DFT results

LDA predicts that hexagonal WSeTe (P-6m2) ((0001) plane strained biaxially by +1.5%) (remark: doubtful) has a direction-averaged optical dielectric constant of 15.18 and a directionally averaged long-wavelength refractive index of 3.896.

PBEsol predicts that LiPt2S3 (R-3m) (remark: doubtful) has a direction-averaged optical dielectric constant of 11.47 and a directionally averaged long-wavelength refractive index of 3.387.

r2SCAN+D3(BJ) predicts that trigonal Sc2InN3 (P-3m1) (uniaxial strain ∥ [0001]: -2%) has a direction-averaged optical dielectric constant of 8.350, a directionally averaged long-wavelength refractive index of 2.890 and a birefringence Δn (n_e − n_o) of -0.084.

PBEsol gives tetragonal ScInN2 (P4/mmm) (remark: doubtful) a direction-averaged optical dielectric constant of 11.08.